PBEsol on HSE06 geometries run on monoclinic hafnium dioxide, pair made of Nb replacing Hf and Sn replacing Hf, q = 0, S = 1/2, approximately C1 symmetry finished: total net spin on hafnium atoms = 0.07 electrons, total net spin on niobium atoms = 0.63 electrons, total net spin on oxygen atoms = 0.25 electrons, total net spin on tin atoms = 0.05 electrons